First-principles data

| formula | case | theory | remark | segregation energy from the film's middle (negative if favorable) [eV per Mg] |
|---|---|---|---|---|
| unsupported 6-cation-layer (001) slab cleaved from ferroelectric o-HfO2 (Pca21) | polar c axis, 1×2 cell, 2 OH⁻ on the P+ face and 2 H⁺ on the P− face, 1 Mg_Hf + 1 V_O per 52 Å² cell, Mg in the outermost cation layer of the P+ face | PBEsol on r2SCAN+rVV10 geometries | the same calculation in r2SCAN+rVV10 missed its lab check; the doped film is only metastable with the dopants in the middle | -0.451 |